Computed values

| Formula | System | Method | Remark | Result |
|---|---|---|---|---|
| V-doped 4H-SiC (P6₃mc, 1.3×10²¹ cm⁻³, 2.78% of Si sites substituted) | periodic neutral impurity centers of C_1h symmetry, pseudo-cubic site with a first shell of 4 C, pristine r2SCAN lattice vectors, non-SOC calculation | r²SCAN | not checked against measurements; another form is close in energy, and other methods may prefer it | spin magnetic moment per dopant atom 1 Bohr magnetons; local spin moment m_V 0.97 Bohr magnetons; moment carried by the atoms neighbouring vanadium -0.08 Bohr magnetons |
| W-doped MgZnO2 (Pmc2₁), 6.25% W_Zn, 1.3×10²¹ cm⁻³ | ordered alloy, periodic array of neutral dopants, at the undoped r2SCAN lattice, site symmetry 1, no spin-orbit coupling | TASK on r2SCAN geometries | not checked against measurements; another form is close in energy, and other methods may prefer it | spin magnetic moment per dopant atom 2 Bohr magnetons; local spin moment m_W 1.54 Bohr magnetons; moment carried by the atoms neighbouring tungsten 0.03 Bohr magnetons |
| heavily doped InAs (F-43m) with 3.12% substitution of In by Zr ([Zr] = 5.6×10²⁰ cm⁻³) | periodic array of neutral dopants, at the undoped r2SCAN+rVV10 lattice, site symmetry 222, no spin-orbit coupling | TASK on r2SCAN geometries | not checked against measurements; another form is close in energy, and other methods may prefer it; dopant states pin the Fermi level, so the carrier count is an estimate | spin magnetic moment per dopant atom 0.93 Bohr magnetons; local spin moment m_Zr 0.59 Bohr magnetons; moment carried by the atoms neighbouring zirconium -0.09 Bohr magnetons |
| heavily lead-doped GaN (P63mc, 2.78% of the gallium replaced, 1.2×10²¹ dopant atoms/cm³) | periodic charge-neutral doping, pristine r2SCAN lattice constants, SOC not included | LAK on r2SCAN geometries | not checked against measurements | spin magnetic moment per dopant atom 1 Bohr magnetons; local spin moment m_Pb 0.22 Bohr magnetons; moment carried by the atoms neighbouring lead 0.62 Bohr magnetons |
| AlN (P63mc) with S on 6.25% of the N sites (3.0×10²¹ cm⁻³) | periodic array of neutral dopants, at the undoped r2SCAN lattice, no spin-orbit coupling | TASK on r2SCAN geometries | not checked against measurements | spin magnetic moment per dopant atom 1 Bohr magnetons; local spin moment m_S 0.00 Bohr magnetons; moment carried by the atoms neighbouring sulfur 0.25 Bohr magnetons |
| γ-InSe (R3m) with 6.25 at.% of the In sublattice occupied by Ge (1.1×10^21 cm^-3) | layered bulk, q = 0 dopants in a periodic supercell, site adjacent to 3 Se and 1 In on the +z side of its layer, cell fixed at the host r2SCAN+rVV10 lattice, dopant site 3m, spin-orbit coupling not included | TASK on r2SCAN+rVV10 geometries | not checked against measurements; another form is close in energy, and other methods may prefer it; its carriers are neither clearly free nor bound | spin magnetic moment per dopant atom 0.58 Bohr magnetons; local spin moment m_Ge 0.11 Bohr magnetons; moment carried by the atoms neighbouring germanium 0.20 Bohr magnetons |